Calculated properties

## Sr₂SeBr₂ (R3̄m)
r2SCAN+rVV10 results
occupation n_4p per Se atom: 5.5
normalized first moment of the occupied Se 4p projected density of states about the VBM: -0.66 eV
occupation n_4p per Br atom: 5.8
normalized first moment of the occupied Br 4p projected density of states about the VBM: -1.71 eV

## Rb₂Mg₅Pb₃ intermetallic (I4/mmm)
r2SCAN results
occupation n_4p per Rb atom: 6.0
DOS-weighted average of E − E_F over occupied Rb 4p states: -12.83 eV
occupation n_6s per Pb atom: 1.8
DOS-weighted average of E − E_F over occupied Pb 6s states: -8.74 eV
occupation n_6p per Pb atom: 4.2
DOS-weighted average of E − E_F over occupied Pb 6p states: -1.95 eV

## Ba₂MgSbO₆ (Fm3̄m)
r2SCAN results
occupation n_2p per O atom: 5.2
DOS-weighted average of E − E_F over occupied O 2p states: -1.69 eV

## scandium nickel phosphide ScNiP (P2₁/m)
r2SCAN results
occupation n_3d per Sc atom: 2.0
DOS-weighted average of E − E_F over occupied Sc 3d states: -3.04 eV
occupation n_3d per Ni atom: 8.9
DOS-weighted average of E − E_F over occupied Ni 3d states: -2.40 eV
occupation n_3p per P atom: 4.0
DOS-weighted average of E − E_F over occupied P 3p states: -4.72 eV

## Sr₂In₂Sn intermetallic (C2/m)
r2SCAN results
occupation n_5s per In atom: 1.4
DOS-weighted average of E − E_F over occupied In 5s states: -5.41 eV
occupation n_5p per In atom: 2.6
DOS-weighted average of E − E_F over occupied In 5p states: -1.90 eV
occupation n_5s per Sn atom: 1.4
DOS-weighted average of E − E_F over occupied Sn 5s states: -7.54 eV

## zirconium rhodium germanide ZrRhGe (Pnma)
r2SCAN results
occupation n_4d per Zr atom: 3.0
DOS-weighted average of E − E_F over occupied Zr 4d states: -2.35 eV
occupation n_4d per Rh atom: 8.3
DOS-weighted average of E − E_F over occupied Rh 4d states: -2.95 eV
occupation n_4s per Ge atom: 1.3
DOS-weighted average of E − E_F over occupied Ge 4s states: -9.50 eV

## CsAgTcF6 (P-31c)
r2SCAN results
occupation n_5p per Cs atom: 6.0
normalized first moment of the occupied Cs 5p projected density of states about the VBM: -6.48 eV
occupation n_4d per Ag atom: 10
normalized first moment of the occupied Ag 4d projected density of states about the VBM: -0.88 eV
occupation n_4d per Tc atom: 4.5
normalized first moment of the occupied Tc 4d projected density of states about the VBM: -3.26 eV

## ZrCoIrAl intermetallic (F4̄3m)
r2SCAN results
occupation n_3p per Al atom: 2.4
DOS-weighted average of E − E_F over occupied Al 3p states: -3.57 eV